crystal & case & theory & remark & result \\
\hline
SiHCH$_2$CHCH$_2$ adsorbate on IrSi(011) with Si termination, indexed with axes b < a < c & - & rev-vdW-DF2 & - & shortest bond from adsorbate C to surface Ir 2.18 Å; shortest bond from adsorbate C to surface Si 1.91 Å; shortest bond from adsorbate Si to surface Ir 2.36 Å; longest C-C bond length within the adsorbate 1.53 Å; C-Si bond length within the adsorbate 1.91 Å; Si-H bond length within the adsorbate 1.50 Å \\
cyclo-CH$_2$CH$_2$CHCHCH adsorbed on the Al/Ir-terminated IrAl(110) surface & - & rev-vdW-DF2 & - & shortest bond from adsorbate C to surface Ir 2.19 Å; longest C-C bond length within the adsorbate 1.55 Å \\
CH$_2$ adsorbed on Ir(111)-(2×2)-O with 0.25 ML O in fcc hollows & associative (non-dissociative) adsorption at 0.98 nm⁻² & vdW-DF2 & partly dissociated, with a bond stretched by over 18%; at best metastable, as a reacted form is lower in r2SCAN+rVV10 & shortest bond from adsorbate C to surface Ir 2.10 Å \\